According to r²SCAN, perovskite LiEuH₃ has a maximum phonon wavenumber of 1291 cm^-1, a centroid of the phonon DOS of 596 cm^-1, a Debye characteristic temperature from the first moment of the phonon spectrum of 1144 K, a widest gap in the phonon density of states of 177 cm^-1, a ZPVE of 110.9 meV atom⁻¹ and a specific heat cv at 298 K of 0.424 kJ/(kg K).

According to r2SCAN+rVV10 and HSE06, K₄Re₂OCl₁₀ [I4/mmm, #139] has a highest longitudinal-optic (LO) polar mode frequency of 874 cm^-1.